Computed values

## Mg2SnSiN4 (P21), neutral Mg vacancy (site 2 of 2), 32-atom cell
HSE06 results
mean outward shift of the defect site's first shell of neighbours: 0.120 Å
largest shift of a host atom: 0.204 Å

## In3Au (Fm-3m)
GGA-PBEsol results
formation energy: 0.01 eV per atom

## Mg2Cd3ZnS6 (P3m1), Cd-site Ag (site 1 of 3), 1 in 12
N12 results
remark: doubtful: the moment doesn't fit the electron count, so bands are partly filled on this k-mesh
net spin moment of the cell: 0.539 μB
largest spin moment on one atom: 0.104 μB

## KH2N (P21212)
mTASK results
theoretical widest gap near the Fermi level: 6.471 eV
theoretical gap between filled and empty levels: 6.471 eV

## Sc4AgZn2Al (R-3m)
PET-MAD-S 1.6 (machine-learned potential) results
bulk modulus: 74 GPa

## SnGe2(0 0 1) slab (I41/amd), 13.5 Å film, hydrogen-capped
HSE06 results
theoretical band gap: 0.83 eV

## K2Y4Cu4Se9 (C2/m), neutral Se vacancy (site 2 of 5), 38-atom cell, from the pure elements
r²SCAN+SOC results
remark: doubtful: it includes the strain energy of another functional's geometry
formation energy: 3.69 eV

## NbCoTe2 (P3m1), neutral Nb antisite on the Te site (4-fold site), 36-atom cell, from the pure elements
LDA results
remark: doubtful: it includes the strain energy of another functional's geometry
formation energy: 5.13 eV

## LaY14Zr (P4/mmm), neutral La antisite on the Y site (site 3 of 5), 32-atom cell
r²SCAN results
density of states within about 0.4 eV of the Fermi level: 1.538 states/eV per atom

## YCuO3 (Pnma)
GGA-PBEsol results
formation energy: -2.11 eV per atom

## Ca3Cu2 (P4/mbm), Cu-site Pt, 1 in 12
r²SCAN results
substitution energy: -2.23 eV

## In2AlP3 (C2221), neutral P vacancy (next to 2 Al and 2 In), 24-atom cell, from the pure elements
HSE06 results
remark: doubtful: it includes the strain energy of another functional's geometry
formation energy: 3.56 eV

## BiSbSSeTe (Pm)
evGW0@r²SCAN results
theoretical band gap: 0.55 eV

## Au6Ag2Ge (Cmmm), (110) surface, 13.8 Å film
LDA results
density of states within about 0.2 eV of the Fermi level: 0.355 states/eV per atom

## MgHg2ZnS4(11-20) slab (R3m), 4.0 Å film
HSE06 results
electron affinity: 3.25 eV

## Sn5Si3C4Ge4 (Cm)
PET-MAD-S 1.6 (machine-learned potential) results
bulk modulus: 93 GPa

## SrAg2S2 (P-3m1)
HSE06 results
lattice constant a: 4.299 Å
lattice constant c: 7.011 Å
density: 5.439 g/cm³
mean distance to the nearest neighbour: 2.725 Å
shortest distance between two atoms: 2.657 Å

## IrRhNi2 (P4mm), Ni-site Mn (next to 4 Ir and 8 Ni), 1 in 16
MACE-MPA-0 (machine-learned potential) results
substitution energy: -0.53 eV

## Pd7CuP2 (I4/mmm)
r²SCAN+SOC results
remark: doubtful
density of states within about 0.2 eV of the Fermi level: 0.474 states/eV per atom

## MgHf4In5 (P4/mmm), (101) surface, 6.1 Å film
GGA-PBEsol results
work function: 3.81 eV

## TiCuAgF8 (P3m1)
LDA results
remark: doubtful: it includes the strain energy of another functional's geometry
formation energy: -2.28 eV per atom

## Nb4CoIr3Pb4 (P-43m)
MS2 results
hole mass (harmonic mean over directions): 0.699 m_e
energy of mixing from NbIrPb and NbCoPb in the F-43m structure: 7.680 meV/atom

## Mn2AlO6 (P-31m)
MACE-MPA-0 (machine-learned potential) results
shear modulus (Hill average): 84.12 GPa
Young's modulus (Hill average): 215.0 GPa
elastic constant C11: 303.2 GPa
elastic constant C12: 109.3 GPa
elastic constant C13: 105.1 GPa
elastic constant C33: 223.0 GPa

## CdSn4Te5 (I4/m)
sX-LDA results
theoretical band gap: 0.00 eV

## LuF3 (Pm-3m), Lu-site Hf, 1 in 8
DD-RSH-CAM results
remark: doubtful: the moment doesn't fit the electron count, so bands are partly filled on this k-mesh
theoretical widest gap near the Fermi level: 12.82 eV
theoretical gap between filled and empty levels: 0.000 eV
net spin moment of the cell: 0.750 μB
largest spin moment on one atom: 0.331 μB

## ordered RbCl0.8I0.2(1 1 0) slab (I4/mmm), 10.1 Å film
WC results
surface energy: 0.12 J/m²

## AuCu4Mg4 (I4/mmm)
GGA-PBEsol results
formation energy: -0.11 eV per atom

## MnFe3Co (Imm2)
GGA-PBEsol results
remark: doubtful
longitudinal speed of sound in a polycrystal: 7.005 km/s
transverse speed of sound in a polycrystal: 4.207 km/s
elastic Debye temperature: 639.6 K

## Ba3In2Bi4, (010)-oriented film, about 7 Å thick (on the ordered crystal's own axes)
HSE12s results
theoretical smallest direct gap: 0.451 eV

## CoNi3 (Imm2)
r²SCAN results
remark: without LO-TO splitting
highest zone-center phonon: 299 cm⁻¹

## NbPt6Ni2(1 0 0) slab (C2/m), 22.0 Å film
HSE06 results
remark: doubtful: it includes the strain energy of another functional's geometry
surface energy: 1.86 J/m²

## Ca3Ni7Ge2 (R-3m)
GGA-PBEsol results
density of states within about 0.4 eV of the Fermi level: 0.609 states/eV per atom
shear modulus (Hill average): 55.00 GPa
Young's modulus (Hill average): 141.2 GPa
elastic constant C11: 174.3 GPa
elastic constant C12: 64.49 GPa
elastic constant C13: 73.38 GPa